the reaction Ir(hfac)(CO)2* + H* → Ir(CO)2* + Hhfac* on Ir(211) precovered with 5.5 H per nm², 1.82 nm² cell, Hhfac: hexafluoroacetylacetone (enol), hfac: hexafluoroacetylacetonate / rev-vdW-DF2 (remark: this method missed its lab check on clean surfaces' barriers) / transition-state energy relative to the separately adsorbed reactants 0.74 eV
elementary step CH$_{3}$OH* + O* ⟶ CH$_{3}$O* + OH* on O-precovered Ru(0001) at 9.8 O per nm², 1.02 nm² of surface per periodic cell / RPBE//rev-vdW-DF2 / transition-state energy relative to the separately adsorbed reactants 0.50 eV / E$_{TS}$ − E(separately adsorbed products) 0.14 eV / change in transition-state energy from the clean surface, with both energies relative to the gas 0.66 eV
reaction MoO2(acac)2* + H* → MoO2(acac)* + Hacac* on Mo(111), Hacac: acetylacetone (enol), acac: acetylacetonate / optB88-vdW//rev-vdW-DF2 (remark: the same calculation in rev-vdW-DF2 missed its lab check; probably too high; only an estimate, as no saddle converged) / transition-state energy relative to the separately adsorbed reactants 1.07 eV
step from cyclo[CH$_{2}$CH$_{2}$CHCHCH$_{2}$CHCHCH]* and O* (initial state) to cyclo[CH$_{2}$CHCHCH$_{2}$CHCHCHCH]* and OH* (final state) on the Rh(100) facet / r2SCAN+rVV10//rev-vdW-DF2 (remark: the same calculation in rev-vdW-DF2 missed its lab check) / transition-state energy relative to the separately adsorbed reactants 0.92 eV
Al(CH$_{3}$)$_{2}$Cl$_{2}$* + ZrCl$_{3}$* → Zr(CH$_{3}$)Cl$_{3}$* + Al(CH$_{3}$)Cl$_{2}$* over Al-terminated ZrAl$_{3}$(110) in the D0_23 structure / RPBE//rev-vdW-DF2 (remark: the saddle is only one stage's, and another may be higher; DFT didn't follow the whole path) / transition-state energy relative to the separately adsorbed reactants 0.79 eV